Computed values

1. Au1 Bi1 C2 Ta4 (space group P-6m2): PET-MAD-S 1.6 (machine-learned potential) volume 15.7 Å³ per atom
2. Cd5 Mg1 S3 Te3 (space group P3m1): r2SCAN volume 29.9 Å³ per atom